Computed values

HSE06 gives Gd$_{3}$AuO$_{6}$ (No. 2) a theoretical smallest valence-to-conduction band separation at the same k-point of 3.53 eV.